Relaxed structures from a DFT study of Au on Al's site at the Sb core of the 90° Shockley partial in AlSb (F-43m)

They can include metastable forms and reference structures, such as a clean host or a free molecule. Learned potentials proposed many of the starting structures, and made any amorphous part.

Carriers that the clean core traps (288 Al and 288 Sb atoms, charge +2), relaxed in r2SCAN:
576
Lattice="21.3824 -21.4636 0.0156 23.9224 21.4636 -0.0279 0 0 17.4789" pbc="T T T"
Al 24.748 -17.424 0.015
Sb 24.634 -14.751 0.009
Sb 17.071 -14.744 0.011
Al 19.599 -13.848 0.012
Sb 11.959 -11.179 0.022
Sb 19.563 -11.167 0.01
Sb 27.091 -11.151 0.003
Al 22.089 -10.277 0.007
Sb 22.126 -7.598 0.008
Sb 29.622 -7.615 0.002
Al 32.134 -6.753 0.023
Al 9.378 -6.681 0.016
Al 17.094 -6.698 0.003
Al 24.65 -6.699 0.005
Sb 32.194 -4.077 0.022
Sb 9.285 -3.994 0.018
Sb 17.221 -4.018 0
Sb 24.778 -4.019 0.003
Al 4.179 -3.126 0.011
Al 19.788 -3.13 0.003
Al 27.307 -3.114 -0.005
Sb 20.151 -0.467 0
Al 1.242 0.461 0.011
Sb 23.027 3.127 -0.002
Sb 38.59 3.087 0.013
Sb 15.626 3.264 -0.001
Al 25.567 4.041 -0.003
Al 41.114 4.041 -0.01
Al 18.128 4.085 0
Sb 33.327 6.649 0.035
Sb 18.201 6.737 0.008
Sb 25.689 6.716 0.001
Al 20.705 7.618 0.001
Al 28.226 7.6 0.006
Al 35.872 7.574 0.002
Sb 13.215 10.256 -0.01
Sb 20.728 10.284 0.006
Sb 28.268 10.283 0.002
Al 15.721 11.122 0.031
Al 23.232 11.188 -0.003
Al 30.802 11.171 0.015
Sb 23.192 13.864 -0.007
Sb 30.776 13.861 -0.003
Al 18.186 14.673 -0.008
Al 25.703 14.758 -0.01
Sb 25.586 17.437 -0.021
Al 20.55 18.313 -0.019
Sb 3.804 -0.455 0.073
Al 8.654 0.464 0.082
Al 33.304 3.945 0.089
Sb 15.694 13.78 0.076
Al 34.715 -3.279 0.214
Al 15.107 0.674 0.285
Sb 35.25 -0.668 0.734
Al 12.718 0.671 1.445
Sb 37.895 -0.665 1.932
Sb 13.318 -3.902 2.031
Al 13.261 -6.613 2.123
Sb 31.339 -0.502 2.128
Al 26.468 0.467 2.106
Al 42.806 0.479 2.148
Sb 11.936 3.175 2.07
Al 7.062 4.091 2.144
Al 9.474 7.638 2.128
Sb 18.492 -18.321 2.191
Al 21.004 -17.415 2.195
Sb 20.873 -14.744 2.193
Sb 28.363 -14.716 2.173
Al 15.754 -13.89 2.196
Al 23.384 -13.849 2.191
Sb 15.75 -11.186 2.19
Sb 23.344 -11.175 2.188
Sb 30.83 -11.176 2.172
Al 33.349 -10.356 2.186
Al 18.291 -10.282 2.196
Al 25.852 -10.273 2.19
Al 10.695 -10.244 2.211
Sb 33.338 -7.71 2.189
Sb 18.333 -7.592 2.202
Sb 25.881 -7.602 2.188
Sb 10.709 -7.529 2.199
Al 20.877 -6.705 2.194
Al 28.393 -6.721 2.183
Sb 5.493 -4.002 2.204
Sb 21.009 -4.023 2.2
Sb 28.491 -4.044 2.18
Al 38.261 -3.307 2.191
Al 31.002 -3.178 2.201
Al 8.019 -3.063 2.24
Al 15.958 -3.084 2.163
Al 23.554 -3.113 2.184
Sb 23.905 -0.446 2.165
Al 5.094 0.468 2.243
Al 19.018 0.463 2.207
Sb 4.607 3.12 2.182
Sb 19.293 3.128 2.189
Sb 26.835 3.13 2.17
Al 37.184 3.893 2.194
Al 21.809 4.034 2.186
Al 29.416 3.999 2.18
Al 14.386 4.156 2.162
Sb 37.134 6.612 2.179
Sb 21.927 6.706 2.187
Sb 29.505 6.688 2.184
Sb 14.45 6.794 2.19
Al 16.967 7.61 2.195
Al 24.442 7.616 2.186
Al 32.061 7.56 2.229
Sb 16.975 10.264 2.21
Sb 24.484 10.294 2.185
Sb 32.092 10.268 2.2
Al 19.473 11.161 2.191
Al 27.006 11.191 2.185
Sb 19.433 13.829 2.19
Sb 26.981 13.873 2.179
Al 21.925 14.741 2.179
Al 29.506 14.776 2.184
Sb 21.805 17.416 2.167
Al 24.295 18.328 2.162
Sb 23.952 21.002 2.164
Al 35.832 -6.859 2.302
Sb 16.506 -0.452 2.263
Sb 34.536 3.035 2.324
Sb 35.795 -4.208 2.427
Sb 7.698 -0.387 2.408
Al 33.788 0.455 2.658
Sb 12.772 -0.411 3.983
Al 38.91 0.457 4.232
Sb 14.508 -7.526 4.342
Al 12.145 -3.022 4.27
Sb 27.583 -0.454 4.331
Sb 41.5 -0.461 4.271
Al 30.091 0.461 4.256
Sb 15.56 3.128 4.324
Al 41.11 4.031 4.342
Al 10.739 4.131 4.284
Sb 10.721 6.781 4.303
Sb 25.567 17.422 4.349
Al 20.551 18.335 4.345
Sb 22.257 -18.332 4.38
Al 24.752 -17.421 4.38
Sb 17.069 -14.755 4.375
Sb 24.628 -14.755 4.376
Al 19.598 -13.857 4.376
Al 27.124 -13.856 4.372
Sb 11.961 -11.19 4.388
Sb 19.566 -11.178 4.375
Sb 27.076 -11.193 4.372
Al 22.091 -10.285 4.374
Al 29.58 -10.324 4.361
Al 14.487 -10.238 4.366
Sb 29.574 -7.671 4.368
Sb 22.13 -7.608 4.373
Al 32.095 -6.894 4.374
Al 17.072 -6.665 4.383
Al 24.65 -6.702 4.37
Al 9.452 -6.564 4.388
Sb 32.089 -4.259 4.363
Sb 39.487 -4.103 4.403
Sb 17.168 -3.974 4.393
Sb 24.774 -4.027 4.366
Sb 9.477 -3.828 4.39
Al 4.152 -3.139 4.378
Al 19.758 -3.111 4.379
Al 27.297 -3.127 4.362
Sb 3.794 -0.466 4.376
Sb 20.132 -0.447 4.438
Al 1.261 0.468 4.355
Al 15.275 0.454 4.431
Al 22.699 0.462 4.379
Sb 23.039 3.127 4.367
Sb 30.664 3.093 4.391
Sb 38.567 3.115 4.359
Sb 8.244 3.253 4.355
Al 18.066 4.021 4.369
Al 25.58 4.037 4.357
Sb 33.322 6.638 4.441
Sb 18.172 6.691 4.379
Sb 25.703 6.717 4.364
Al 13.217 7.649 4.371
Al 20.681 7.589 4.37
Al 28.24 7.613 4.365
Al 35.872 7.56 4.373
Sb 13.209 10.294 4.376
Sb 20.715 10.259 4.371
Sb 28.291 10.304 4.365
Al 15.73 11.11 4.403
Al 23.219 11.172 4.369
Al 30.828 11.215 4.375
Sb 15.714 13.758 4.446
Sb 23.181 13.849 4.364
Sb 30.838 13.923 4.362
Al 18.188 14.692 4.385
Al 25.69 14.746 4.36
Al 33.29 3.932 4.509
Al 34.51 -3.306 4.605
Al 8.803 0.667 4.662
Sb 34.006 -0.685 5.143
Al 11.184 0.666 5.812
Sb 31.347 -0.672 6.308
Sb 11.918 3.171 6.45
Sb 15.771 -11.153 6.547
Sb 30.832 -11.176 6.546
Al 13.257 -6.612 6.546
Sb 13.312 -3.898 6.536
Al 30.956 -3.303 6.536
Sb 37.906 -0.512 6.469
Al 26.445 0.483 6.537
Al 42.78 0.464 6.462
Al 21.799 4.02 6.549
Al 14.41 4.056 6.516
Sb 14.438 6.717 6.538
Al 9.481 7.632 6.503
Al 24.441 7.603 6.549
Al 27.004 11.175 6.55
Sb 26.972 13.857 6.543
Al 21.925 14.746 6.547
Al 29.496 14.752 6.542
Sb 21.807 17.425 6.532
Al 24.298 18.337 6.533
Sb 23.961 21.014 6.505
Sb 18.467 -18.332 6.558
Al 20.986 -17.427 6.563
Sb 20.861 -14.754 6.565
Sb 28.364 -14.712 6.571
Al 23.375 -13.861 6.564
Al 15.798 -13.843 6.561
Sb 23.332 -11.187 6.562
Al 18.309 -10.27 6.558
Al 25.841 -10.289 6.555
Al 33.342 -10.327 6.577
Al 10.696 -10.249 6.572
Sb 33.334 -7.678 6.585
Sb 18.348 -7.589 6.553
Sb 25.861 -7.621 6.558
Sb 10.709 -7.534 6.569
Al 28.374 -6.759 6.556
Al 35.841 -6.849 6.64
Al 20.888 -6.703 6.556
Sb 28.441 -4.095 6.555
Sb 5.471 -4.031 6.555
Sb 21.019 -4.026 6.551
Al 38.223 -3.193 6.565
Al 7.99 -3.088 6.558
Al 15.925 -3.053 6.601
Al 23.563 -3.117 6.553
Sb 23.915 -0.452 6.559
Al 4.915 0.472 6.588
Al 18.84 0.459 6.616
Sb 4.603 3.137 6.553
Sb 19.273 3.113 6.556
Sb 26.815 3.143 6.552
Al 29.38 4.031 6.55
Al 37.281 4.016 6.58
Al 7.072 4.097 6.569
Sb 21.922 6.697 6.554
Sb 29.492 6.712 6.558
Sb 37.193 6.7 6.556
Al 16.946 7.587 6.564
Al 32.043 7.591 6.597
Sb 16.968 10.246 6.586
Sb 24.481 10.282 6.551
Sb 32.085 10.289 6.567
Al 19.471 11.137 6.557
Sb 19.443 13.802 6.555
Sb 35.808 -4.198 6.717
Sb 7.42 -0.456 6.662
Sb 34.742 3.086 6.698
Sb 16.226 -0.38 6.767
Al 35.475 0.5 7.02
Sb 11.15 -0.44 8.341
Al 11.811 -3.052 8.632
Al 39.156 0.447 8.602
Al 30.351 0.457 8.611
Al 10.748 4.114 8.643
Sb 22.252 -18.335 8.748
Sb 24.634 -14.751 8.748
Al 27.121 -13.812 8.743
Sb 19.563 -11.167 8.749
Sb 27.091 -11.151 8.742
Al 14.497 -10.267 8.737
Al 22.089 -10.277 8.747
Al 29.603 -10.281 8.731
Sb 14.539 -7.571 8.71
Sb 22.126 -7.598 8.747
Sb 29.623 -7.615 8.742
Al 17.094 -6.698 8.742
Al 24.65 -6.699 8.744
Sb 39.479 -4.13 8.723
Sb 17.221 -4.018 8.739
Sb 24.779 -4.019 8.742
Al 19.788 -3.13 8.743
Al 27.307 -3.114 8.735
Sb 20.151 -0.467 8.74
Sb 27.755 -0.452 8.657
Sb 41.664 -0.469 8.684
Al 22.684 0.465 8.725
Sb 8.301 3.136 8.727
Sb 23.027 3.127 8.738
Sb 30.696 3.114 8.709
Sb 15.626 3.263 8.739
Al 25.567 4.041 8.737
Al 41.114 4.041 8.729
Al 18.129 4.085 8.74
Sb 18.201 6.738 8.748
Sb 25.689 6.716 8.74
Sb 10.713 6.763 8.685
Al 13.221 7.608 8.722
Al 20.705 7.618 8.74
Al 28.226 7.6 8.746
Al 35.872 7.574 8.741
Sb 13.215 10.256 8.729
Sb 20.728 10.284 8.746
Sb 28.268 10.283 8.741
Al 23.232 11.188 8.736
Sb 23.192 13.864 8.732
Sb 30.776 13.861 8.736
Al 18.187 14.672 8.731
Al 25.703 14.758 8.729
Sb 25.586 17.437 8.719
Al 20.55 18.314 8.721
Al 24.748 -17.424 8.754
Sb 17.071 -14.745 8.75
Al 19.599 -13.848 8.752
Sb 11.959 -11.179 8.762
Al 32.134 -6.753 8.762
Al 9.378 -6.681 8.755
Sb 32.194 -4.076 8.762
Sb 9.285 -3.994 8.758
Al 4.178 -3.126 8.75
Sb 3.803 -0.455 8.813
Al 1.241 0.461 8.751
Al 8.655 0.463 8.82
Sb 38.59 3.087 8.752
Al 33.304 3.945 8.828
Sb 33.327 6.649 8.774
Al 15.721 11.122 8.77
Al 30.802 11.171 8.754
Sb 15.694 13.78 8.815
Al 34.716 -3.279 8.954
Al 15.107 0.674 9.024
Sb 35.251 -0.668 9.474
Al 12.719 0.671 10.183
Sb 37.896 -0.666 10.67
Sb 13.318 -3.902 10.771
Al 26.469 0.468 10.845
Sb 11.936 3.175 10.809
Sb 18.492 -18.321 10.931
Al 21.004 -17.415 10.935
Sb 20.873 -14.744 10.932
Sb 28.363 -14.717 10.912
Al 15.754 -13.89 10.936
Al 23.384 -13.848 10.93
Sb 15.75 -11.186 10.929
Sb 23.344 -11.175 10.928
Sb 30.83 -11.176 10.912
Al 33.349 -10.356 10.925
Al 18.291 -10.282 10.936
Al 25.852 -10.273 10.93
Sb 33.338 -7.71 10.929
Sb 18.333 -7.592 10.941
Sb 25.881 -7.602 10.927
Sb 10.709 -7.529 10.938
Al 20.877 -6.705 10.934
Al 28.393 -6.721 10.922
Al 13.26 -6.613 10.863
Sb 5.493 -4.002 10.943
Sb 21.009 -4.023 10.939
Sb 28.491 -4.044 10.92
Al 38.261 -3.309 10.93
Al 31.003 -3.178 10.941
Al 15.958 -3.084 10.903
Al 23.554 -3.113 10.924
Sb 31.339 -0.502 10.866
Sb 23.905 -0.446 10.904
Al 19.018 0.463 10.947
Al 42.805 0.479 10.888
Sb 4.607 3.12 10.922
Sb 19.293 3.128 10.928
Sb 26.835 3.13 10.91
Al 37.184 3.894 10.933
Al 21.809 4.034 10.926
Al 29.416 3.999 10.919
Al 7.062 4.091 10.883
Al 14.386 4.156 10.901
Sb 37.134 6.612 10.918
Sb 21.927 6.706 10.926
Sb 29.505 6.688 10.924
Sb 14.45 6.794 10.93
Al 9.473 7.638 10.867
Al 16.967 7.61 10.934
Al 24.442 7.616 10.925
Sb 16.975 10.264 10.95
Sb 24.484 10.294 10.924
Sb 32.092 10.268 10.939
Al 19.473 11.161 10.931
Al 27.006 11.191 10.924
Sb 19.433 13.829 10.93
Sb 26.981 13.873 10.918
Al 21.925 14.741 10.919
Al 29.506 14.776 10.923
Sb 21.805 17.416 10.907
Al 24.294 18.328 10.902
Sb 23.951 21.002 10.904
Al 10.695 -10.244 10.95
Al 35.832 -6.859 11.041
Al 8.019 -3.063 10.979
Sb 16.505 -0.452 11.002
Al 5.094 0.468 10.983
Al 32.061 7.56 10.969
Sb 7.698 -0.387 11.146
Sb 34.536 3.035 11.063
Sb 35.795 -4.207 11.167
Al 33.788 0.456 11.396
Sb 12.77 -0.411 12.722
Al 12.145 -3.022 13.009
Sb 41.499 -0.461 13.011
Al 30.092 0.461 12.996
Al 38.91 0.456 12.972
Al 10.739 4.131 13.023
Sb 10.721 6.781 13.043
Sb 22.257 -18.332 13.12
Al 24.752 -17.421 13.119
Sb 17.069 -14.755 13.115
Sb 24.628 -14.754 13.116
Al 19.598 -13.857 13.116
Al 27.125 -13.856 13.112
Sb 11.961 -11.19 13.127
Sb 19.566 -11.178 13.114
Sb 27.076 -11.193 13.111
Al 22.091 -10.285 13.113
Al 29.58 -10.324 13.1
Al 14.487 -10.238 13.105
Sb 29.574 -7.671 13.107
Sb 22.13 -7.608 13.112
Sb 14.508 -7.526 13.081
Al 32.095 -6.893 13.114
Al 17.072 -6.666 13.122
Al 24.65 -6.702 13.11
Al 9.452 -6.565 13.128
Sb 32.089 -4.258 13.102
Sb 39.487 -4.102 13.143
Sb 17.168 -3.974 13.133
Sb 24.774 -4.027 13.106
Sb 9.477 -3.828 13.129
Al 4.152 -3.139 13.118
Al 19.758 -3.111 13.119
Al 27.297 -3.127 13.101
Sb 3.794 -0.466 13.116
Sb 27.584 -0.454 13.07
Al 1.26 0.469 13.095
Al 22.699 0.462 13.119
Sb 15.56 3.128 13.063
Sb 23.039 3.127 13.107
Sb 30.664 3.093 13.131
Sb 38.567 3.114 13.098
Sb 8.244 3.253 13.094
Al 18.066 4.022 13.108
Al 25.58 4.037 13.097
Al 41.11 4.031 13.081
Sb 18.172 6.691 13.118
Sb 25.703 6.717 13.103
Al 13.217 7.649 13.11
Al 20.681 7.589 13.11
Al 28.24 7.613 13.104
Al 35.872 7.56 13.112
Sb 13.209 10.294 13.115
Sb 20.715 10.259 13.11
Sb 28.291 10.304 13.104
Al 15.73 11.11 13.143
Al 23.219 11.172 13.109
Al 30.828 11.214 13.114
Sb 23.181 13.849 13.104
Sb 30.838 13.923 13.101
Al 18.188 14.692 13.125
Al 25.69 14.746 13.1
Sb 25.567 17.422 13.089
Al 20.55 18.335 13.084
Sb 20.132 -0.447 13.178
Al 15.274 0.454 13.17
Al 33.29 3.932 13.248
Sb 33.322 6.638 13.181
Sb 15.714 13.758 13.185
Al 34.51 -3.306 13.345
Al 8.802 0.667 13.4
Sb 34.006 -0.684 13.882
Al 11.184 0.666 14.554
Sb 31.348 -0.672 15.049
Sb 37.906 -0.511 15.209
Al 42.779 0.464 15.202
Sb 11.918 3.171 15.189
Al 9.481 7.632 15.243
Sb 23.961 21.014 15.245
Sb 18.466 -18.332 15.297
Al 20.986 -17.427 15.303
Sb 20.861 -14.754 15.305
Sb 28.364 -14.712 15.311
Al 23.375 -13.861 15.303
Al 15.798 -13.842 15.3
Sb 15.771 -11.153 15.286
Sb 23.333 -11.187 15.302
Sb 30.832 -11.176 15.285
Al 18.309 -10.27 15.297
Al 25.841 -10.289 15.294
Al 33.342 -10.327 15.317
Al 10.696 -10.249 15.312
Sb 33.334 -7.678 15.325
Sb 18.348 -7.589 15.292
Sb 25.861 -7.621 15.297
Sb 10.709 -7.534 15.308
Al 28.374 -6.759 15.295
Al 20.888 -6.703 15.295
Al 13.257 -6.612 15.286
Sb 28.441 -4.095 15.294
Sb 5.471 -4.03 15.294
Sb 21.019 -4.026 15.291
Sb 13.312 -3.898 15.276
Al 30.956 -3.303 15.276
Al 38.223 -3.192 15.305
Al 7.991 -3.089 15.297
Al 15.925 -3.053 15.34
Al 23.563 -3.118 15.293
Sb 23.916 -0.452 15.299
Al 4.916 0.473 15.327
Al 26.445 0.483 15.276
Sb 4.603 3.138 15.292
Sb 19.273 3.113 15.295
Sb 26.815 3.143 15.292
Al 21.799 4.02 15.289
Al 29.38 4.031 15.29
Al 37.281 4.016 15.319
Al 7.072 4.097 15.309
Al 14.41 4.057 15.255
Sb 14.438 6.717 15.277
Sb 21.922 6.697 15.293
Sb 29.492 6.712 15.298
Sb 37.194 6.7 15.295
Al 16.946 7.587 15.303
Al 24.441 7.603 15.289
Al 32.043 7.59 15.337
Sb 16.968 10.246 15.325
Sb 24.481 10.282 15.291
Sb 32.085 10.289 15.307
Al 19.471 11.138 15.296
Al 27.004 11.175 15.289
Sb 19.443 13.802 15.294
Sb 26.972 13.857 15.283
Al 21.925 14.746 15.286
Al 29.496 14.752 15.281
Sb 21.807 17.425 15.272
Al 24.298 18.337 15.272
Al 35.841 -6.849 15.379
Sb 7.422 -0.456 15.401
Al 18.839 0.459 15.355
Sb 34.742 3.086 15.438
Sb 35.808 -4.197 15.457
Sb 16.225 -0.38 15.506
Al 35.474 0.501 15.759
Sb 11.15 -0.441 17.082
Al 39.156 0.447 17.343
Sb 14.539 -7.571 17.45
Al 11.812 -3.053 17.371
Sb 27.755 -0.452 17.397
Sb 41.663 -0.469 17.423
Al 30.352 0.457 17.351
Sb 30.696 3.114 17.448
Al 10.748 4.114 17.382
Sb 10.713 6.763 17.425
Sb 22.252 -18.335 17.488
Al 27.121 -13.812 17.483
Al 14.497 -10.267 17.476
Al 29.603 -10.281 17.47
Sb 39.479 -4.129 17.463
Al 22.684 0.465 17.465
Sb 8.301 3.136 17.467
Al 13.221 7.608 17.461
